Crystal  Symmetry  System  Functional  Remark  Specific surface energy [J m⁻²]
Ca2Pt3Sn5  Cmc21  (021) surface  r2SCAN  -  0.85
tetragonal Nd$_{2}$Rh$_{2}$Pd$_{4}$B(112) slab  P4/mmm, tetragonal  -  r2SCAN  -  1.60
triclinic CeHf$_{7}$O$_{16}$(011) slab  P1, triclinic  -  r2SCAN  -  1.32
orthorhombic Ag$_{2}$O$_{3}$(311) slab  Fdd2, orthorhombic  -  r2SCAN  may be polar  0.95
orthorhombic Sc$_{2}$TiO$_{5}$(011) slab  Cmcm, orthorhombic  -  r2SCAN  -  1.05
monoclinic ordered In$_{0.5}$GaAl$_{0.5}$O$_{3}$(110) slab  C2/c, monoclinic  -  r2SCAN  -  1.13
V3Cr2B6  Cmmm  (101) surface, no spin  PBEsol  -  3.34
La2ZnMnO6  R-3  (0001) surface  r2SCAN  -  1.36
monoclinic Ag$_{2}$HgSnSe$_{3}$S(11$\bar{1}$) slab  Cm, monoclinic  -  r²SCAN+rVV10  perhaps lowered by a distortion  0.40
hexagonal Hf$_{5}$Al$_{3}$N(11$\bar{2}$1) slab  P6$_{3}$/mcm, hexagonal  -  r2SCAN  -  2.12
Hf2GaN  P63/mmc  (10-10) surface  r²SCAN+rVV10  -  1.94
monoclinic ZnAuGaS$_{3}$(001) slab  Cm, monoclinic  -  r²SCAN+rVV10  -  0.43
trigonal ScHfSbO$_{6}$(0001) slab  P312, trigonal  -  r2SCAN  may be polar  2.59
rhombohedral ScMg$_{3}$Rh$_{4}$(01$\bar{1}$5) slab  R$\bar{3}$m, rhombohedral  -  r2SCAN  -  1.91
Li4Ba3Bi4  Immm  (011) surface  r²SCAN+rVV10  -  0.65
tetragonal Sr$_{2}$Zn$_{3}$As$_{2}$O$_{2}$(105) slab  I4/mmm, tetragonal  -  r2SCAN  may be polar  0.88